ordered LaSb0.25As0.75 (Pm-3m) by DFT (PBE) → bulk elastic modulus 62 GPa
GeTi3O8 (C2/m) by DFT (PBEsol) → bulk elastic modulus 228 GPa